DFT results

| Formula | Space group | System | Method | Defect electron-phonon coupling strength (Huang-Rhys S) | RT width of the acceptor PL band [eV] |
|---|---|---|---|---|---|
| Bi₃YO₆ | R3̄ | Pb_Bi | the study of a defect (r2SCAN, along one configuration coordinate) | 18.8 | 0.60 |